Calculated properties

- amorphous mixed oxide of indium, gallium and zinc in the atomic proportions 10:1:1, In atom (with a share of the trapped electrons; neighbours O at 2.19, 2.23, 2.27, 2.34 and 2.53 Å; nearest metal In at 2.77 Å; 3.47 Å from the defect) at interstitial H (charge -1; as a hydroxyl; nearest metals In at 2.5 Å, In at 2.6 Å, In at 2.8 Å, In at 2.8 Å and Zn at 3.4 Å): HSE06 on r²SCAN geometries (remark: such values missed their lab check, which had only other elements; a learned potential made the glass; it may ionize in a larger cell; metals trap two of the electrons, and in HSE06 such forms are almost never as stable as charge +1) nuclear quadrupole interaction constant C_Q(¹¹⁵In) -185 MHz, EFG asymmetry parameter η 0.75
- amorphous mixed oxide of indium, gallium and zinc in the atomic proportions 5:1:6, In atom (bonded to 5 O; to 6 O without the defect; 2.13 Å from the defect) at an O vacancy (charge 0; the missing O was bonded to 4 In; nearest metals In at 1.5 Å, In at 2.1 Å, In at 2.2 Å, In at 2.6 Å and Zn at 3.7 Å): LAK on r²SCAN geometries (remark: such values missed their lab check, which had only other elements; a learned potential made the glass) nuclear quadrupole interaction constant C_Q(¹¹⁵In) -188 MHz
- amorphous InGaZnO4 of low density (4.75 g/cm³), In atom (bonded to 4 O at 2.00 to 2.08 Å), defect-free, quenched sample 1: r2SCAN (remark: such values missed their lab check, which had only other elements; a learned potential made the glass) nuclear quadrupole interaction constant C_Q(¹¹⁵In) -275 MHz, EFG asymmetry parameter η 0.71
- amorphous In-Ga-Zn oxide (In:Ga:Zn = 2:1:1), In atom (bonded to 6 O; 3.96 Å from the defect) at an O vacancy holding one H (charge -1; as H on metal; the missing O was bonded to 2 In and 1 Ga; nearest metals In at 1.9 Å, Ga at 2.1 Å, In at 2.3 Å, Zn at 2.7 Å and Zn at 3.2 Å): HSE06 on r²SCAN geometries (remark: such values missed their lab check, which had only other elements; a learned potential made the glass; it may ionize in a larger cell; metals trap two of the electrons, and in HSE06 such forms are almost never as stable as charge +1) nuclear quadrupole interaction constant C_Q(¹¹⁵In) -199 MHz